Mn6Fe7 in I4/mmm by DFT-r2SCAN => average energy of a set of vacancies 1.58 eV
Ba2RhCu in P63/mmc by r2SCAN+rVV10 => average energy of a set of vacancies 1.44 eV
Ho2Rh3Ga in P-3m1 by DFT-r2SCAN => average energy of a set of vacancies 0.55 eV
DyPd5Ga in P4/mmm by DFT-r2SCAN => average energy of a set of vacancies 1.60 eV
Ca2Ni3Ge2 in Pmma by DFT-r2SCAN => average energy of a set of vacancies 1.22 eV
LaIr4Ge6 in I-42m by DFT-r2SCAN => average energy of a set of vacancies 0.65 eV
WMo in Fd-3m by DFT-r2SCAN => average energy of a set of vacancies 3.34 eV
SrMg2Au4 in I4/mmm by DFT-r2SCAN => average energy of a set of vacancies 0.92 eV
A15 Cr3Ge by DFT-r2SCAN => average energy of a set of vacancies 1.09 eV
Ni3Si4 in R-3m by DFT-r2SCAN => average energy of a set of vacancies 1.43 eV
YNiGa4 in Cmcm by DFT-r2SCAN => average energy of a set of vacancies 0.76 eV
WNi2 in Immm by DFT-r2SCAN => average energy of a set of vacancies 2.21 eV
NbSn in P213 by DFT-r2SCAN => average energy of a set of vacancies 2.11 eV
PuAg2 in P6/mmm by DFT-r2SCAN => average energy of a set of vacancies 1.28 eV
MnBe3 in P4/mmm by DFT-r2SCAN => average energy of a set of vacancies 1.92 eV
Zr2MnFe3 in P63/mmc by DFT-r2SCAN => average energy of a set of vacancies 3.10 eV